DD-r2SCANH with spin-orbit coupling gives Cd2ZnTe3 (space group Imm2) an Eg^dir − Eg (DD-r2SCANH) of 0.00 eV.
DFT-HSE06 predicts that Dy3GaO6 (space group Cmc21) (remark: 4f levels left out) has a calculated minimum direct energy gap of 5.47 eV.
DFT-HSE06 predicts that orthorhombic AlI2Br (space group Cmc2_1) has a calculated band gap of 4.08 eV.
a fit to the RPA's screening (on r2SCAN's bands) predicts that chalcopyrite zinc silicon phosphide has a screening parameter of 1.28 Å⁻¹.
the Bethe-Salpeter equation for an X-ray absorption spectrum (on r2SCAN's bands) predicts that rhombohedral Rb2LiAlF6 (space group R-3m) has a BSE absorption cross-section at the first Li K-edge peak of 19.8 Mb.
optB86b-vdW gives tetragonal CsBr2F (space group P4/mmm) a net spin moment of 0.00 Bohr magnetons per atom.
DFT-PBEsol gives trigonal Zr7NbGa4 (space group P-3m1) a ΔEf of -0.48 eV per atom.
PBEsol, for the best-conducting or the mean polarisation predicts that hexagonal BaCd5 (space group P6/mmm) (wavelength: 250, thickness: 10) has a lowest plasmon energy ħω_p (highest-conductivity or averaged polarization) of 7.83 eV.
r2SCAN+rVV10 gives tetragonal Y5Ir2Pb (space group I4/mcm) a ΔEf of -0.76 eV per atom.
DFT-HSE06 gives trigonal YGaTeO6 (space group P312) a calculated minimum direct energy gap of 5.60 eV, a mass per unit volume of 5.78 g/cm3 and a formation energy ΔEcp relative to the most competing phases of -23 meV atom⁻¹.
r2SCAN, of the electrons alone, at long wavelengths gives orthorhombic calcium hexafluorozirconate (CaZrF6) (space group Cmme) an optical refractive index of 1.556 and a Δn of 0.005.
DFT-r2SCAN predicts that orthorhombic Ta2Nb3 (space group Fmmm) (wavelength: 827, thickness: 10) has a lowest plasma energy ħω_p over all polarisations of 7.43 eV, a reflectivity at 827 nm of 79 %, a LSPR quality factor −ε′/ε″ (λ = 827 nm) of 1.49, a L* of 75, an a* of 3 and a b* value of -3.
optB86b-vdW predicts that orthorhombic AgTiO2F (space group Ima2) has a ΔEf of -2.34 eV per atom.
DFT-r2SCAN predicts that tetragonal Al5Sb2As3 (space group I-4m2) has a net spin moment of 0.00 Bohr magnetons per atom.
r2SCAN+rVV10 predicts that Sn2SeI2 (space group R-3m) has a V/N of 34.6 Å3/atom.
r2SCAN+D4 gives trigonal Ar2Hg (space group P-3m1) a V/N of 35.3 Å3/atom.